## MgGe2I6 [No. 2], neutral vacancy on the Mg sublattice (VMg), 36-atom supercell, elemental reference states
LAK results
remark: doubtful: it includes the strain energy of another functional's geometry
formation energy E_f: 3.70 eV

## LaCrS3 (010) surface [No. 62], 7.5 Å thick film
AM05 results
E_vac − EF: 4.83 eV

## BaCuAs [No. 198]
PET-OMAD-S+D3(BJ) (machine-learned potential) results
GH: 18.67 GPa
isotropic Young's modulus in the Voigt–Reuss–Hill (VRH) scheme: 50.08 GPa
stiffness matrix element C11: 67.46 GPa
stiffness matrix element C12: 45.29 GPa
stiffness matrix element C44: 26.47 GPa
Poisson's ratio νH in the Hill approximation: 0.342

## Sn5Se5S [No. 12]
r2SCAN-L results
remark: doubtful: it includes the strain energy of another functional's geometry
E_f: -0.38 eV per atom